First-principles data

When the band of the O-H stretch of OH bonded to Si (one mode per cell) at the reacting site before the step O-H* + SiMe3(NMe2) → O-SiMe3* + HNMe2 on dried amorphous SiO2 with strained, exposed Si sites and 1.4 free OH/nm² (supercell cross-section 1.5 nm²) is calculated with r²SCAN+rVV10 (remark: one small patch, and a learned potential made the glass), the average interatomic distance in the bonds that stretch is 0.960 angstrom and the Cartesian force constant of the bonded pair projected onto the bond axis is 50.7 eV/Å².
We ran rev-vdW-DF2 on the band of the Si-Si stretch of SiH2 bonded to two Si (mixed with the Si-Si stretch of SiH3 bonded to Si; motion of the slab's own bonds; one mode per cell) at the reacting site after the step Si2H6(g) → Si2H5* + H* (at two bonded surface atoms (bare Si and bare Si)) on H/Si(110) (H-capped everywhere but the reacting site) (supercell cross-section 1.3 nm²) (remark: the product may have lower forms) and found that its average interatomic distance in the bonds that stretch is 2.371 angstrom.